Compound, Symmetry, Case, Functional, Result
Sc2V2O7, C2/m, "(010) surface, 8.9 Å film", PBEsol+DMFT, maximum long-time d-shell magnetic moment in the paramagnetic phase 0.802 μB; largest unscreened (instantaneous) d-shell local moment 1.602 μB; quasiparticle mass renormalisation 2.524
rhombohedral bismuth ferrite, "R3c, #161", "substitutional B on the Fe site, site fraction 1/8", HISS, calculated maximum gap around the Fermi energy 4.168 eV; calculated energy gap between occupied and unoccupied states 4.168 eV; net spin magnetic moment per cell 5 μB; highest spin magnetic moment among all atomic sites 4.149 μB